formula	symmetry	theory	result
ScMg2ZrAg2Au2	P-4m2, No. 115	r2SCAN meta-GGA	Au NQCC (absolute value) 34.0 MHz; Au NQR frequency ν_NQR (highest line) 17.7 MHz
Cs2NaHgCl5	Cmc21, No. 36	r²SCAN+rVV10	Hg NQCC (absolute value) 233 MHz; Hg NQR frequency ν_NQR (highest line) 124 MHz